Computed values

Zr5CuBi3 (P63/mcm), (10-10) surface by r2SCAN → WF 4.01 eV
magnesium vanadium oxide (MgV<sub>4</sub>O<sub>10</sub>) (Amm2) by r2SCAN+U → volume per atom 13.5 Å³ per atom
Cu<sub>2</sub>GaBSe<sub>4</sub> (I-4) by HSE06 → theoretical smallest valence-to-conduction band separation at the same k-point 2.11 eV
copper magnesium tin telluride (Cu<sub>2</sub>MgSnTe<sub>4</sub>) (I-42m) by r2SCANh → theoretical smallest valence-to-conduction band separation at the same k-point 0.95 eV, crystallographic density D<sub>x</sub> 5.42 g/cc, energy relative to the most stable decomposition products 9 meV per atom
copper indium sulfide (Cu<sub>2</sub>InS<sub>3</sub>) (Cc), temperature: 300, mass of: In, mass: 63.5 by Boltzmann equation in r2SCAN, with In's mass set to 63.5 (remark: without scattering by electrons; metallic, and in good metals electrons carry most of the heat; the lattice part leaves out scattering by electrons, so may be too high) → average lattice thermal conductivity at 300 K (BTE, r2SCAN) with the atomic mass of one element changed 15.42 W/(m·K), r2SCAN Boltzmann-transport lattice thermal conductivity κ<sub>l</sub> along the best-conducting direction at 300 K after mass substitution on one element 16.40 W/(m·K), smallest principal component of the lattice thermal conductivity tensor at 300 K from the Boltzmann transport equation with r²SCAN and a modified mass for one element 14.89 W/(m·K), ratio of κ<sub>ph</sub> along the most conductive direction to that along the least conductive at 300 K with one element assigned a different mass (Boltzmann transport, r²SCAN meta-GGA) 1.10, isotopically pure average lattice thermal conductivity at 300 K (r2SCAN, BTE, one element's mass changed) 15.57 W/(m·K), BTE-calculated LTC along the a axis at 300 K using r2SCAN with one element assigned a different mass 15.27 W/(m·K)
scandium hafnium silicide (ScHf<sub>5</sub>Si<sub>4</sub>) (Amm2) by r2SCAN → electrical resistivity due to phonon scattering at 300 K along the least resistive direction 44.37 micro-ohm cm, resistivity anisotropy ρ<sub>max</sub>/ρ<sub>min</sub> 1.24, phonon-limited resistivity at 77 K from the Ziman formula (r2SCAN) 7.65 micro-ohm cm, r2SCAN phonon-limited TCR at 300 K 0.374 % per K, Drude relaxation time at 300 K (r2SCAN) 9.4 fs, unscreened plasma frequency ω<sub>p</sub> from the r²SCAN functional 3.21 eV
chalcopyrite cadmium silicon diarsenide by AMSET without the carriers' screening of phonons (r2SCAN's bands fitted to HSE06's, with spin-orbit coupling) → n-type carrier mobility at 300 K computed with AMSET 2180 cm²/Vs, AMSET power factor at 300 K and optimal electron doping 8.1 μW/(cm K²), S (AMSET, n<sub>e</sub> = 10¹⁹ cm⁻³, T = 300 K) -64 μV/K, maximum figure of merit zT under electron doping at 300 K using an assumed lattice thermal conductivity 0.21, AMSET electron mobility along the second-best axis at 300 K 1953 cm²/Vs, electron POP scattering rate at 300 K (undoped crystal) 8.2 per ps
Ag<sub>2</sub>ZnSiTe<sub>4</sub> (I-42m), temperature: 300 by Boltzmann equation in PET-MAD, on a structure that the potential relaxed and DFT didn't → orientationally averaged κ<sub>ph</sub> at T = 300 K from the BTE with MLIP force constants 1.96 W/(m·K), maximum directional lattice thermal conductivity κ<sub>lat</sub> at T = 300 K (BTE with MLIP force constants) 2.11 W/(m·K), smallest principal value of the MLIP-based BTE lattice thermal conductivity tensor at 300 K 1.65 W/(m·K), MLIP-based Boltzmann-transport lattice thermal conductivity anisotropy (highest/lowest direction) at 300 K 1.28, mean lattice contribution to the thermal conductivity at 300 K with all elements monoisotopic (Boltzmann equation, machine-learnt potential) 1.98 W/(m·K), average phonon linewidth-to-frequency ratio at 300 K from the Boltzmann transport equation with a machine-learned interatomic potential 2.43 %
beta-NaFeO2-type magnesium silicon nitride, temperature: 300, grain: 1000 by Boltzmann equation in PET-MAD, on a structure that the potential relaxed and DFT didn't → orientationally averaged κ<sub>ph</sub> at T = 300 K from the BTE with MLIP force constants 50.21 W/(m·K), maximum directional lattice thermal conductivity κ<sub>lat</sub> at T = 300 K (BTE with MLIP force constants) 51.77 W/(m·K), smallest principal value of the MLIP-based BTE lattice thermal conductivity tensor at 300 K 47.49 W/(m·K), MLIP-based Boltzmann-transport lattice thermal conductivity anisotropy (highest/lowest direction) at 300 K 1.09, mean lattice contribution to the thermal conductivity at 300 K with all elements monoisotopic (Boltzmann equation, machine-learnt potential) 52.30 W/(m·K), average phonon linewidth-to-frequency ratio at 300 K from the Boltzmann transport equation with a machine-learned interatomic potential 0.46 %; vs lab value: thermal conductivity 23 W/(m K) (ceramic, 300 K)
La2ReO5 (I4/m), (101) surface by r2SCAN → E<sub>surf</sub> 0.96 J m-2
Ba<sub>2</sub>Bi<sub>2</sub>O<sub>2</sub>Te<sub>3</sub> (C2/m) by r2SCANh → electronic contribution to the dielectric constant 9.70, frequency of the softest optical mode at the Brillouin-zone center 47 1/cm, top of the phonon spectrum at Γ with the LO–TO correction applied 543 1/cm
AgZn2BO4 (I-42m) by G₀W₀@r2SCAN, with spin-orbit coupling where it matters, at 300 K → m*<sub>DOS</sub> (electrons, G0W0) 0.29 m₀
CuZn2AlTe4 (I-42m) by PBEsol, with HSE06's band energies → relative contribution of acoustic phonons to the resistivity for conduction electrons, to the nearest 5 per cent 5 %, electron transport lifetime τ<sub>tr</sub> 97 fs, electron mobility μ<sub>e</sub> along the most favorable axis, from full electron–phonon matrix elements 1200 cm²/Vs, absolute value of the Seebeck coefficient S at n = 10¹⁸ cm⁻³ (n-type, same model) 220 μV/K, HSE06 electron DOS effective mass 0.13 m₀, basal-plane electron mobility (tetragonal, trigonal or hexagonal crystal) 1200 cm²/Vs
BeCdGe<sub>2</sub>P<sub>4</sub> (I-4) by r2SCAN → volume per atom 19.9 Å³ per atom
lithium strontium nitride (LiSrN) (P4<sub>2</sub>/mmc) by B3LYP → volume per atom 18.2 Å³ per atom
Pr3O4Br (Cmcm) by r2SCAN, of the electrons alone, at long wavelengths → n<sub>max</sub> − n<sub>min</sub> 0.019, refractive index 1.971
molybdenum iron boride (MoFe<sub>2</sub>B<sub>4</sub>) (Immm) by r2SCAN → bulk modulus 261 GPa
La2Fe2Se5 (Cmc21), (061) surface by r2SCAN (remark: may be polar) → E<sub>surf</sub> 0.54 J m-2
KSbS<sub>2</sub> (C2/c) by r2SCAN+rVV10 → ΔE<sub>f</sub> -0.87 eV per atom
cubic dimagnesium germanide by r2SCAN+rVV10 → ΔE<sub>f</sub> -0.35 eV per atom; vs lab value: formation enthalpy -115 kJ/mol
chalcopyrite BeSnAs2 (I-42d), (101) surface by r2SCAN → E<sub>surf</sub> 0.83 J m-2
praseodymium ruthenium silicide (PrRuSi) (Pnma) by r2SCAN, with independent particles → Im(ñ) of the film at 365 nm 2.49, film refractive index at 365 nm 2.92
MnCrO4 (Cmcm) by r2SCAN+U → G-modulus 40 GPa, elastic modulus (E) 98 GPa
intermetallic NiGaSn (F-43m) by r2SCAN → volume per atom 17.2 Å³ per atom
manganese zirconium oxide (MnZrO<sub>3</sub>) (R3c), temperature: 300, grain: 20 by r2SCAN+U → four-phonon scattering fraction for heat-carrying modes at 300 K from the Boltzmann transport equation with r2SCAN+U 8.0 %, thermal-conductivity-weighted median phonon mean free path Λ<sub>50</sub> at 300 K (Boltzmann transport, r2SCAN with Hubbard U) 46.9 nm
Ba<sub>4</sub>P<sub>2</sub>O (Cmce), (010) surface by r2SCAN+rVV10 → E<sub>surf</sub> 0.56 J m-2
ZnInSbSe (R3m) by HSE06+D3 → magnetic moment 0.00 μB/atom
SrAg4Si2 (Cmmm) by r2SCAN → crystallographic density D<sub>x</sub> 7.04 g/cc, energy relative to the most stable decomposition products 35 meV per atom, cohesion energy 3.42 eV per atom, density of states at the Fermi level 0.34 per eV per atom
ordered W<sub>0.5</sub>Mo<sub>0.5</sub> (Cmmm) by r2SCAN, harmonic → lowest Γ-point optical phonon frequency (r2SCAN, negative if imaginary) 139 1/cm, r2SCAN maximum zone-center phonon frequency without the nonanalytic correction 252 1/cm, lowest r2SCAN vibrational frequency among modes that double the unit cell (negative for an imaginary mode) 93 1/cm, largest-magnitude imaginary frequency in the r2SCAN phonon spectrum (shown as negative, 0 if none) 0 1/cm, r²SCAN maximum phonon frequency ω<sub>max</sub> 270 1/cm, average phonon frequency ⟨ω⟩ calculated with r2SCAN 181 1/cm
lead aluminum sulfide (PbAl<sub>2</sub>S<sub>4</sub>) (I422) by HSE06 → theoretical smallest valence-to-conduction band separation at the same k-point 3.22 eV
Sr2La2O5 (Cmcm) by PBEsol → theoretical smallest valence-to-conduction band separation at the same k-point 3.10 eV, theoretical E<sub>g</sub> (with SOC) 2.98 eV
strontium bismuth telluride (Sr<sub>2</sub>Bi<sub>2</sub>Te<sub>5</sub>) (P-3m1) by HSE06 → theoretical bandgap 1.08 eV